Computed values

Q: What does DD-PBE0 on HSE06 geometries give for W on Hf's site next to a vacancy of O in monoclinic HfO2 (space group P21/c) (charge +2, spin 1, on the O site with 3 Hf at a mean 2.08 Å, about C1 symmetry, nucleus: Hf with 7 O at 2.04 to 2.35 Å, 3.48 Å from the atom with the most spin) (remark: hardly checked against measurements for such a metal; the isotropic part lacks core polarization)?
A: The isotropic ¹⁷⁷Hf hyperfine coupling a is 12.4 MHz and the axial ¹⁷⁷Hf hyperfine coupling b (A∥ = a + 2b) is 0.57 MHz.